{"formula": "Si2C3", "sg": "I-4m2", "case": "under 10 GPa pressure", "xc": "r2SCAN meta-GGA", "volumetric strain [%]": -3.738}
{"formula": "Mo2Ru3Ni", "sg": "P-6m2", "xc": "DFT (PBEsol)", "softest optical mode frequency at q = 0 (negative if unstable) [1/cm]": 68.09}
{"formula": "Pd2AuCu3", "sg": "P4/mmm", "xc": "optPBE-vdW", "atomic volume [Å³/atom]": 14.3}
{"formula": "V5Cr3", "sg": "R32", "xc": "vdW-DF3-opt2", "electronic density of states near the Fermi level (within about 0.4 eV) [states/eV per atom]": 1.210, "ΔE_mix vs. Pm-3n Cr and Pm-3n V [meV/atom]": -4.679}